NiSi (#62), free-standing (100) nanofilm (thickness 1.28 nm), 20 atomic layers thick, terminated on each side by Si 0.87 Å above the next Ni plane before relaxation, ordered top-side Cl adsorption at 5.4×10¹⁴ atoms/cm², [010] transport at 300 K / DFT-r2SCAN (remark: not checked against measurements) / ballistic conductance per unit width at E − EF = -0.2 eV: 8.82 G₀/nm / ballistic conductance per unit width at E − EF = -0.1 eV: 8.43 G₀/nm / ballistic conductance per unit width at E − EF = +0.1 eV: 8.40 G₀/nm / ballistic conductance per unit width at E − EF = +0.2 eV: 8.38 G₀/nm
WC (#187), free-standing (0001) nanofilm (thickness 0.71 nm), 5 atomic layers, W-terminated on both sides, ordered Cl adlayer of 6.8 atoms/nm² on the top surface, T = 300 K, transport along [1-100] / PBEsol on rescaled r2SCAN geometries (remark: not checked against measurements; the adsorbed atoms are so close that they probably repel and overlap) / ballistic conductance per unit width G/W: 5.66 G₀/nm / Sharvin conductance per unit area: 0.620 ×10¹⁵ S/m² / ballistic G/A as a fraction of the bulk value: 2.05 / conductivity relative to bulk at the same constant relaxation time: 1.38 / fraction of the adsorbate-free film's ballistic conductance along the same lattice direction: 0.991
Al3Pt2 (#164), free-standing (01-12) nanofilm (thickness 0.42 nm), 6-layer slab at 300 K, current in the [01-1-1] direction / DFT-r2SCAN (remark: not checked against measurements) / ballistic conductance per unit width G/W: 2.63 G₀/nm / Sharvin conductance per unit area: 0.482 ×10¹⁵ S/m² / ballistic G/A as a fraction of the bulk value: 1.09 / conductivity relative to bulk at the same constant relaxation time: 0.602